DFT results

tetragonal ordered Na0.5Li1.5Se (P-4m2) by r2SCAN meta-GGA → m_h* (harmonic average over directions) 0.736 m_e
orthorhombic B3N2P (Imm2) by BLYP → Voigt–Reuss–Hill shear modulus 234.2 GPa, Young's modulus (Voigt–Reuss–Hill average) 527.3 GPa, VRH Poisson's ratio 0.126, calculated Vickers hardness (empirical relation) 35.37 GPa, polycrystalline longitudinal sound velocity 13.25 km/s
Hg2AuCu (P4/mmm) by r2SCAN meta-GGA → ρ_calc 15.20 g/cm^3, avg. NN distance r_NN 2.908 angstrom, average distance between Au and its 12 nearest neighbours 2.950 angstrom, average distance between Hg and its 12 nearest neighbours 2.950 angstrom
orthorhombic Nb3Al5 (Pmmm) by DFT (PBEsol) → ρ(300 K) 24.2 μΩ cm
1T-niobium ditelluride by HISS → N(E) within ~0.4 eV of E_F 0.468 states/eV per atom
tetragonal SrGa3Al (I4mm) by r2SCAN meta-GGA (remark: doubtful) → ρ(300 K) 20.8 μΩ cm
trigonal Al2WO6 (P-31m) by PET-MAD-S 1.6 (machine-learned potential) → minimum optical phonon frequency ω_min at the Γ point (imaginary modes negative) 258.1 cm⁻¹, mean phonon thermal conductivity κ_ph at a temperature of 300 K 20.45 W/(m·K), lattice thermal conductivity perpendicular to the c axis at 300 K 19.31 W/(m·K), lattice contribution to the c-axis thermal conductivity at 300 K 22.73 W/(m·K), κ_l,avg (300 K, no isotope scattering) 20.64 W/(m·K)
monoclinic CuAl5 (P2/m) by MS2 → computed band gap 0.00 eV
rhombohedral ordered Mg0.8Zn0.2Se (R3m), +3% [1-100] uniaxial strain by HSE06 hybrid DFT → lattice constant a 4.253 angstrom, c 50.86 angstrom, ρ_calc 3.562 g/cm^3, avg. NN distance r_NN 2.548 angstrom, minimum first-shell distance around Mg 2.567 angstrom, longest center-to-vertex distance in the Mg coordination polyhedron 2.587 angstrom
trigonal NaLi2LaSb2 (P-3m1) by HSE06 hybrid DFT → computed smallest direct gap 1.367 eV
B20 cobalt monosilicide by MS-B86bl (remark: doubtful: it includes the strain energy of another functional's geometry) → ΔH_f -0.58 eV per atom [expt.: formation enthalpy -24 kcal/mol (FeSi type)]
triclinic Zn2GeSiSbP3 (P1), at the lattice parameters of Zn2SnSiSbP3 by DFT-LDA → computed band gap 0.61 eV
tetragonal Sc4SiSe3 (I4/mmm), +2% [100] uniaxial strain by DFT-LDA → N(E) within ~0.2 eV of E_F 0.411 states/eV per atom, total energy per atom referenced to zero strain 4.883 meV/atom, longitudinal stress in uniaxial tension (+) or compression (−) 4.023 GPa
Au3AgCu2 (P4/mmm) by DFT (PBEsol) → ρλ along the c-axis 10.14 10⁻¹⁶ Ω m²
B1 magnesium selenide, (001) in-plane biaxial strain of -1% by r2SCAN meta-GGA → ρ_calc 4.265 g/cm^3, avg. NN distance r_NN 2.705 angstrom, minimum first-shell distance around Mg 2.705 angstrom, longest center-to-vertex distance in the Mg coordination polyhedron 2.749 angstrom, relative change in the (001) interplanar spacing 0.610 % [expt.: unstrained MgSe (rock salt, Fm-3m): density 4.21 g/cm³]
trigonal RbLiCdS2 (P3m1) by DFT (PBEsol) → average volume per atom 23.8 A^3/atom